Simulation summary

oxygen interstitial (O_i) in a-In-Ga-Zn-O with In:Ga:Zn = 10:1:1 (site adopting a peroxide structure at charge 0, where one O sits 2.12 Å from In and 2.15 Å from Ga, and the other 2.17 and 2.18 Å from two In, electron chemical potential at the CBM, energies relative to ½O2) was studied in DFT-HSE06 (remark: a learned potential made the glass; not checked against measurements, and a related check on crystals missed; one site in one model; includes a lasting rearrangement of the glass), where its formation energy (charge -2) equals -0.52 eV. Within HSE06 on r2SCAN geometries, heavily In-doped Si3Ge (P-4m2) with 3.12% substitution on the Ge sublattice (3.8×10²⁰ cm⁻³) (non-SOC calculation, ordered alloy host at its undoped r2SCAN lattice constants, periodic neutral impurity array) (remark: not checked against measurements) is found to have a Fermi level below the valence band edge (undoped host with as many holes in rigid bands) of 0.180 eV and a density of states at the Fermi level (undoped host with as many holes in rigid bands) of 3.4e+21 per eV per cm³. Within PBE0-D3(BJ)//ωB97X-D3(BJ), the gas-phase silylation Rh(hfac)(CO)2 + SiHCl3 → Rh(SiCl3)(CO)2 + Hhfac (Hhfac: hexafluoroacetylacetone (enol), hfac: hexafluoroacetylacetonate) (remark: not checked against measurements) is found to have a transition-state enthalpy at 298 K (relative to the separated reactants, singlet path, step 1 of 2) of 54.2 kJ/mol. Within DFT-r2SCAN, an O atom (bonded to 1 In, 1 Ga and 2 Zn; 2.84 Å from the defect) at an O vacancy holding two H (charge 0; as two H on metals; the missing O was bonded to 1 In, 1 Ga and 1 Zn; nearest metals Zn at 2.1 Å, Ga at 2.2 Å, In at 2.6 Å, Ga at 2.8 Å and Zn at 3.1 Å) in amorphous mixed oxide of indium, gallium and zinc in the atomic proportions 1:4:1 (remark: not checked against measurements; a learned potential made the glass; with the core hole its sign may differ) is found to have an initial-state O 1s binding-energy shift (relative to its element's mean in the defect-free film) of -0.03 eV and an initial-state O 1s binding-energy shift (relative to the same atom without the defect) of -0.01 eV. The complex formed by silicon on the yttrium site and fluorine on the oxygen site in bixbyite Y2O3 (charge 0, C1 symmetry, atom: the defect's Si, with 3 O and 3 Y as neighbours) was studied in DFT-r2SCAN, where its on-site force constant (stiffest axis, with all other atoms held) equals 30.5 eV/Å², its on-site force constant (middle axis, with all other atoms held) equals 28.2 eV/Å² and its on-site force constant (softest axis, with all other atoms held) equals 21.9 eV/Å². Within optB86b-vdW on r2SCAN geometries, Ga solute in Os (P6_3/mmc) (remark: the same calculation in r2SCAN missed its lab check on differences between solutes) is found to have an equilibrium activation energy of diffusion by vacancies, from its most stable site of 5.73 eV. Within DFT (LDA), wurtzite AlN with Mg on 8.33% of the cation sites and Zr on 8.33% of the cation sites ((0001) film at +2% biaxial strain, one quasi-random Al40Mg4Zr4N48 cell, lowest unconstrained path found for polarization reversal in 48 formula units) (remark: not checked against measurements) is found to have a switching barrier of 70.0 meV per formula unit. Within r2SCAN+rVV10 on rescaled PBEsol geometries, the (243) surface of Ni (Fm-3m) (unreconstructed, vicinal to (111)) (remark: not checked against measurements) is found to have a surface energy of 2.78 J/m². Experiment gives Ni (fcc, Fm-3m) a mean surface energy of 2.27 J/m² (value for 0 K). a normal Ge–Ge bond plus 2 extra H atoms near the interface of GeO2 with Ge(001) (model 2) (Ge side of interface 1, d = 0.0 Å) was studied in HISS (remark: one site in one model; a metastable level in HSE06; the passivant doesn't stay bonded at the defect; the defect moves or rebonds away from this site; the same calculation in HSE06 missed its lab check), where its transition level above valence band of Ge (+2/+1) equals 0.25 eV. An O atom (bonded to 2 Ga and 1 Zn; 3.16 Å from the defect) at an O vacancy (charge +2; the missing O was bonded to 2 Ga and 1 Zn; nearest metals Zn at 2.5 Å, Ga at 2.9 Å, Ga at 2.9 Å, Zn at 2.9 Å and Ga at 3.1 Å) in amorphous Ga-Zn oxide (Ga:Zn = 1:1) was studied in DFT-r2SCAN (remark: such values missed their lab check; a learned potential made the glass; includes a lasting rearrangement of the glass), where its quadrupole coupling C_Q of ¹⁷O equals 5.35 MHz and its field-gradient asymmetry η equals 0.60. Nb/MgO(100) (single adatom, bare surface) was studied in transition-state theory on r2SCAN+rVV10 (remark: this method missed its lab check on barriers), where its rate per path of hopping in the easiest direction (25 °C) equals 360 s⁻¹, its rate per path of hopping in the easiest direction (100 °C) equals 27000 s⁻¹, its rate per path of hopping in the easiest direction (250 °C) equals 3.7e+06 s⁻¹ and its rate per path of hopping in the easiest direction (400 °C) equals 5.7e+07 s⁻¹. Within DFT-r2SCAN, an O atom (bonded to 2 Ga and 1 Zn; 3.49 Å from the defect) at interstitial H (charge +1; as a hydroxyl; nearest metals Ga at 2.4 Å, Zn at 2.6 Å, Ga at 2.7 Å, Ga at 2.9 Å and Zn at 3.0 Å) in amorphous mixed oxide of indium, gallium and zinc in the atomic proportions 1:3:2 (remark: not checked against measurements; a learned potential made the glass; without the cell's charged background, about 0.2 eV higher per unit of positive charge; with the core hole its sign may differ) is found to have an initial-state O 1s binding-energy shift (relative to its element's mean in the defect-free film) of 0.27 eV and an initial-state O 1s binding-energy shift (relative to the same atom without the defect) of 0.07 eV. the reaction Ru(cymene)(chd)* → Ru(chd)* + cymene* on Ru(10-15) precovered with 5.9 O per nm² (1.69 nm² cell, chd: 1,3-cyclohexadiene, cymene: p-cymene) was studied in harmonic transition-state theory on RPBE//rev-vdW-DF2 (remark: the layer rearranges into a higher form than its reference, and a lower one may exist; an adsorbate's ring lies on the surface, and has nearly left its metal; an adsorbed state may be short-lived; it may split as it lands; the barrier may be far too high, as the path may not begin at the reactant's lowest pose; the search may have missed a lower arrangement of the layer; the path may rise further; only an estimate, as no saddle converged; may be too fast, as any rise to the separated fragments isn't counted; the reactant is unbound in this method, so this means little), where its log10 of the forward rate constant in s⁻¹ (200 °C) equals 9.4, its log10 of the forward rate constant in s⁻¹ (300 °C) equals 10.1 and its log10 of the forward rate constant in s⁻¹ (400 °C) equals 10.5. the Pd_Ta defect 1.2 Å beneath the Si-terminated (10-12) surface of TaSi2 was studied in rev-vdW-DF2, where its height of Pd above the clean surface's top atoms equals -1.42 Å, its displacement of Pd from the lattice site equals 0.23 Å, its distance from Pd to the nearest Si equals 2.47 Å, its distance from Pd to the nearest Ta equals 3.04 Å, its Bader charge of Pd equals -0.67 e and its largest displacement of a host atom equals 0.53 Å. A C atom (in C5H2F6O2; bonded to O and 2 C) of reacted hexafluoroacetylacetone (enol) (inserted into a surface Ge-Si bond) on dimer-reconstructed Si0.5Ge0.5(100) bearing OH on Si and H on Ge in all dimers, in an alternating left-right pattern along the row (areal coverage of 0.82 per square nanometer) was studied in r2SCAN ΔSCF on r2SCAN+rVV10 geometries (remark: not checked against measurements; one random arrangement of the alloy; other products may be lower), where its initial-state part of the C 1s shift (relative to C bonded to O and 2 C in gaseous Hhfac, 1.31, 1.36 and 1.52 Å from its heavy neighbours) equals -1.64 eV. The ligand transfer F* + SiF2Cl2 → Cl* + SiF3Cl, which hands Cl to a top Hf atom (originally bonded to 5 F and 3 O) on m-HfO2(-111) fluorinated to 18.3 F per nm² (1.31 nm^2 surface supercell) was studied in HSE06-D3(BJ)//r2SCAN+rVV10 (remark: r2SCAN+rVV10 missed its lab check on barriers; other bonds change too; the barrier may be largely the molecule's release from another site; the product has a lower form; the starting site has a lower form; the surface is metastable, as it has a lower form), where its overall barrier (largest rise from any state to a later one, desorption included) equals 1.20 eV. One extra Ga atom in CoSi2 (Fm-3m) (Co-site kick-out, with the displaced Co kept in the cell) was studied in DFT-PBEsol (remark: not checked against measurements; probably only metastable against splitting into two defects), where its formation energy relative to that of Ga's most stable site (extreme Co-rich limit, where a native defect costs no energy) equals 1.10 eV, its formation energy relative to that of Ga's most stable site (extreme Si-rich limit, where a native defect costs no energy) equals 1.02 eV and its formation energy relative to that of Ga's most stable site (chemical potentials midway between their two extremes) equals 0.89 eV. Within optB88-vdW//rev-vdW-DF2, the reaction Si2H6* → 2 SiH3* on Rh(211) precovered with 1.7 hfac per nm² (1.78 nm² cell, hfac: hexafluoroacetylacetonate) (remark: the same calculation in rev-vdW-DF2 missed its lab check on clean surfaces' barriers; an adsorbed state may be short-lived; the layer has a lower arrangement that the search missed; the layer rearranges into a higher form than its reference, and a lower one may exist; the search may have missed a lower arrangement of the layer; the path may rise further; only an estimate, as no saddle converged) is found to have a reverse activation barrier from the separately adsorbed products of 4.53 eV. Within DFT-r2SCAN, Nb diffusion along the coincidence interface of Ir(111) with Ti-terminated TiN(111) (matched at 16:13 surface cells, rotated by 13.9°, TiN strained by 0.8% and 0.8%) (remark: this method missed its lab check; an idealized interface; metastable, as the host can rebuild around the defect) is found to have a migration barrier of the pair of substitutional Nb and a vacancy on Ir sites (along [-101]) of 2.88 eV and a migration barrier of the pair of substitutional Nb and a vacancy on Ir sites (along [1-21]) of 2.88 eV. gaseous Mo(CO)4(py) (name: tetracarbonyl(pyridine)molybdenum) was studied in B2GP-PLYP-D3(BJ)//ωB97X-D3(BJ) (remark: not checked against measurements), where its vertical ionization energy equals 7.49 eV, its adiabatic ionization energy equals 7.28 eV, its vertical electron affinity equals 1.00 eV, its adiabatic electron affinity equals 1.16 eV and its anion vertical detachment energy equals 1.31 eV. Within DFT-r2SCAN, a near-interface O vacancy with incorporated H in the Si4O5N2/Si(001) stack (1.5 Å into the a-Si4O5N2 from interface 1) (remark: one site in one model; the passivant doesn't stay bonded at the defect; not checked against measurements) is found to have a binding energy (positive if bound) relative to a free H atom (Fermi level at the VBM of Si) of 2.29 eV, a binding energy (positive if bound) relative to a free H atom (Fermi level at mid-gap of Si) of 1.91 eV and a binding energy (positive if bound) relative to a free H atom (Fermi level at the CBM of Si) of 2.13 eV. Within r2SCAN on HSE06 geometries, the complex formed by sulfur on the oxygen site and copper on the zinc site in zincite (ZnO) (charge +2, spin 1/2, about C1 symmetry, nucleus: Zn with 4 O at 1.91 to 2.03 Å and 1 Cu at 2.59 Å, 2.59 Å from the atom with the most spin) (remark: the isotropic part lacks core polarization) is found to have an isotropic ⁶⁷Zn hyperfine coupling a of -7.12 MHz and an axial ⁶⁷Zn hyperfine coupling b (A∥ = a + 2b) of 1.03 MHz. Within G0W0@ωB97X-D3(BJ)//ωB97X-D3(BJ), gaseous Ru(allyl) (name: (allyl)ruthenium) (remark: not checked against measurements) is found to have a binding energy of occupied level 13 (counted from the highest, with levels of like energy grouped) of 15.7 eV, a binding energy of occupied level 14 (counted from the highest, with levels of like energy grouped) of 18.1 eV, a binding energy of occupied level 15 (counted from the highest, with levels of like energy grouped) of 21.1 eV and a binding energy of occupied level 16 (counted from the highest, with levels of like energy grouped) of 24.3 eV. Within r2SCAN on r2SCAN+rVV10 geometries, a C atom (in a molecule with no bond to the surface; bonded to N and 2 C; C-N 1.35 Å, C-C 1.40 to 1.41 Å) of intact adsorbed benzotriazole on SiO2(101) (α-cristobalite, OSiMe3: 2.4 nm⁻², OH: 2.4 nm⁻²) (areal coverage of 0.61 per square nanometer) (remark: one of several forms of this termination) is found to have a Bader charge of C (ground state) of 0.35 e, a Bader charge of C (with the core hole, counting its charge) of -0.79 e and an adsorbate's gain of Bader electrons with the core hole (which overstates the charge transfer) of 0.08.